Simulation summary

* Cu3NbSeS3 (R3m), (11-20) surface, ending in half a plane of Cu2S2 over CuNbSeS, from the bulk band edges: r2SCAN meta-GGA conduction band minimum below the vacuum level 3.25 eV